DFT results

Formula & Case & Theory & Remark & Result \\
\hline
tetragonal (P42/nmc) HfO2 with Be on 3.12% of the cation sites and compensating vacancies on 1.56% of the O sites & stress-free, one quasi-random Hf31BeO63 cell & DFT-LDA & not checked against measurements; the tetragonal cell is distorted, and is tetragonal only on average & computed band gap (counting any defect levels) 4.22 eV \\
Y-substituted wurtzite Al₀.₆₇Sc₀.₃₃N (8.33% cation-site substitution) & zero stress, single Al₂₈Sc₁₆Y₄N₄₈ SQS, homogeneous polarization switching via the nonpolar h-BN-like phase & HSE06 on r2SCAN+rVV10 geometries & - & computed band gap (at the transition state) 2.39 eV \\
anti-aligned PtS₂-on-HfS₂ bilayer in the AbC AcB registry & stacking written from the bottom layer up, anion sites capitalized, lattice mismatch fully accommodated by strain & optB86b-vdW & not checked against measurements & computed band gap 0.94 eV \\
polar Pca2₁ phase of ZrO₂ with 6.25 cat.% Mn and compensating vacancies on 3.12% of O sites & fully relaxed Zr₃₀Mn₂O₆₂ supercell, one special quasi-random structure & DFT (PBEsol) & not checked against measurements & computed band gap (counting any defect levels) 1.34 eV \\
TiO₂ in its anatase form & epitaxial (100) film at -0.5% misfit strain, orthorhombic Imma & DFT (PBEsol) & not checked against measurements & computed band gap 2.13 eV \\
Sc-substituted m-phase ZrO₂ (P21/c) with a Sc cation fraction of 6.25% and a compensating O-vacancy fraction of 1.56% & Zr₃₀Sc₂O₆₃ SQS supercell, one configuration, matched to the polar phase's (001) plane at -1% biaxial strain, own lowest-energy orientation & HSE06 on r2SCAN+rVV10 geometries & not checked against measurements & computed band gap (counting any defect levels) 5.04 eV \\
Sc/F co-substituted polar orthorhombic ZrO₂, Sc at 6.25% of the cation sublattice and F at 3.12% of the anion sublattice & fully relaxed Zr₃₀Sc₂O₆₂F₂ supercell, one special quasi-random structure & HSE06 on r2SCAN+rVV10 geometries & not checked against measurements & computed band gap (counting any defect levels) 5.53 eV \\
Sc/Nb co-substituted Pca2₁ HfO₂ (Sc on 6.25% of cation sites, Nb on 6.25% of cation sites) & stress-free, one SQS (Hf₂₈Sc₂Nb₂O₆₄), homogeneous switching, polar layers become spacers and spacers become polar & HSE06 on r2SCAN+rVV10 geometries & another path to the same state is lower & computed band gap (at the transition state) 5.10 eV \\
Hf₀.₅Zr₀.₅O₂:Si (Pca2₁, Si on 3.12% of cation sites) & fully relaxed Zr₁₆Hf₁₅SiO₆₄ supercell, one special quasi-random structure & r2SCAN meta-GGA & not checked against measurements & computed band gap (counting any defect levels) 4.44 eV \\
anatase (TiO₂)_8 containing 1 substitutional Si at Ti positions & space group P4̄2m, zero stress & HSE06 on r2SCAN+rVV10 geometries & not checked against measurements & computed band gap 3.34 eV \\
hexagonal wurtzite AlN & (0001) growth plane, -2% biaxial strain & G0W0@r2SCAN on r2SCAN+rVV10 geometries & the same calculation in HSE06 missed its lab check & computed band gap 6.83 eV \\
wurtzite Al0.75Sc0.25N with Ga on 33.3% of the cation sites & stress-free, one quasi-random Al20Ga16Sc12N48 cell & DFT (PBEsol) & the same calculation in HSE06 missed its lab check & computed band gap (counting any defect levels) 3.11 eV \\
Pca2_1 HfO₂:(La,Al) with 3.12% La and 3.12% Al on the cation sublattice and 1.56% charge-compensating V_O on the O sublattice & fully relaxed, one Hf₃₀LaAlO₆₃ SQS, lowest unconstrained polarization switching pathway found for 32 f.u. & HSE06 on r2SCAN+rVV10 geometries & - & computed band gap (at the transition state) 5.52 eV \\
Pca2_1 ZrO₂:(La,Gd) with 6.25% La and 6.25% Gd on the cation sublattice and 3.12% charge-compensating V_O on the O sublattice & fully relaxed Zr₂₈La₂Gd₂O₆₂ supercell, one special quasi-random structure & HSE06 on r2SCAN+rVV10 geometries & not checked against measurements; the polar phase is strongly distorted; 4f levels left out & computed band gap (counting any defect levels) 5.20 eV \\
single layer of SnS-type SnTe & biaxial strain of -4%, optimized from a polar starting geometry & HSE06 on r2SCAN+rVV10 geometries & not checked against measurements; it has no polar well & computed band gap 0.47 eV \\
Sc-substituted wurtzite GaN (33.3% cation-site substitution) & (0001) film, +2% epitaxial strain, one Ga₃₂Sc₁₆N₄₈ SQS supercell & r2SCAN+rVV10 & the same calculation in HSE06 missed its lab check & computed band gap (counting any defect levels) 2.62 eV \\
HfO₂:Ti (Pca2₁, Ti on 6.25% of cation sites) & Hf₃₀Ti₂O₆₄ SQS supercell, one configuration, matched to the polar phase's (111) plane at +1% biaxial strain, own lowest-energy orientation & DFT (PBEsol) & not checked against measurements & computed band gap (counting any defect levels) 2.99 eV \\
antipolar orthorhombic (Pbca) HfO2 with In on 12.5% of the cation sites and Ta on 12.5% of the cation sites & stress-free, one quasi-random Hf24In4Ta4O64 cell & DFT-LDA & not checked against measurements & computed band gap (counting any defect levels) 3.60 eV \\
RP-phase Ba₃Ti₂O₇ & (001) film at 0% biaxial strain, space group Fmm2 & DD-PBE0 on r2SCAN+rVV10 geometries & not checked against measurements & computed band gap 3.90 eV \\
monoclinic (P21/c) HfO2 with uncompensated vacancies on 4.69% of the O sites & stress-free, Hf32O61 cell & r2SCAN+rVV10 & not checked against measurements & computed band gap (counting any defect levels) 1.24 eV \\
rock-salt ZnO doped with 8.33 at.% Mg (cation basis) & fully relaxed Zn₄₄Mg₄O₄₈ supercell, one special quasi-random structure & HSE06 on r2SCAN+rVV10 geometries & this method missed its lab check & computed band gap (counting any defect levels) 3.01 eV \\
HfO₂:Ti (Pca2₁, Ti on 18.8% of cation sites) & fully relaxed Hf₂₆Ti₆O₆₄ supercell, one special quasi-random structure & HSE06 hybrid DFT & not checked against measurements & computed band gap (counting any defect levels) 4.64 eV \\
V/N co-substituted polar orthorhombic Hf₀.₅Zr₀.₅O₂, V at 6.25% of the cation sublattice and N at 3.12% of the anion sublattice & fully relaxed Hf₁₅Zr₁₅V₂O₆₂N₂ supercell, one special quasi-random structure & HSE06 on r2SCAN+rVV10 geometries & not checked against measurements & computed band gap (counting any defect levels) 3.72 eV \\
anatase-phase TiO₂ with 1 Al substituted for Ti and 1 H inserted interstitially in a cell of 8 formula units & most stable arrangement identified, P1 cell fully relaxed at 0 GPa & HSE06 on r2SCAN+rVV10 geometries & not checked against measurements & computed band gap 3.67 eV \\
polar orthorhombic (Pca21) HfO2 with Lu on 6.25% of the cation sites and Nb on 6.25% of the cation sites & stress-free, one quasi-random Hf28Lu2Nb2O64 cell & HSE06 hybrid DFT & not checked against measurements & computed band gap (counting any defect levels) 4.76 eV \\
wz-AlN:Mg,Hf with 8.33% Mg and 8.33% Hf as percentages of all cation sites & fully relaxed Al₄₀Mg₄Hf₄N₄₈ supercell, one special quasi-random structure & HSE06 on r2SCAN+rVV10 geometries & this method missed its lab check & computed band gap (counting any defect levels) 3.95 eV \\
polar Pca2₁ phase of Hf₀.₅Zr₀.₅O₂ with 3.12 cat.% Ca and compensating vacancies on 1.56% of O sites & Zr₁₆Hf₁₅CaO₆₃ SQS supercell, one configuration, matched to the polar phase's (001) plane at 0% biaxial strain, own lowest-energy orientation & HSE06 on r2SCAN+rVV10 geometries & not checked against measurements & computed band gap (counting any defect levels) 5.11 eV \\
monoclinic (P21/c) HfO2 with Ca on 6.25% of the cation sites and compensating vacancies on 3.12% of the O sites & clamped to the polar phase's (001) plane at 0% biaxial strain, in its own lowest orientation, one quasi-random Hf30Ca2O62 cell & DFT-LDA & not checked against measurements & computed band gap (counting any defect levels) 3.49 eV \\
Si:HfO₂ in the antipolar Pbca phase, 6.25 cation% Si & Hf₃₀Si₂O₆₄ SQS supercell, one configuration, matched to the polar phase's (001) plane at +3% biaxial strain, own lowest-energy orientation & HSE06 on r2SCAN+rVV10 geometries & not checked against measurements & computed band gap (counting any defect levels) 5.59 eV \\
layered hexagonal (held flat) Al0.67Sc0.33N with O on 6.25% of the anion sites and compensating vacancies on 2.08% of the cation sites & stress-free, one quasi-random Al31Sc16N45O3 cell & HSE06 on r2SCAN+rVV10 geometries & this method missed its lab check & computed band gap (counting any defect levels) 2.93 eV \\
zinc blende AlN with Er on 50% of the cation sites & stress-free, one quasi-random Al24Er24N48 cell & HSE06 on r2SCAN+rVV10 geometries & this method missed its lab check; 4f levels left out & computed band gap (counting any defect levels) 3.43 eV \\
ZrO₂ in the tetragonal P42/nmc structure with Yb replacing 18.8% of the cations, charge-balanced by vacancies on 4.69% of the O sites & fully relaxed Zr₂₆Yb₆O₆₁ supercell, one special quasi-random structure & HSE06 hybrid DFT & not checked against measurements; the tetragonal cell is distorted, and is tetragonal only on average; nearer to cubic than to tetragonal; 4f levels left out & computed band gap (counting any defect levels) 5.44 eV \\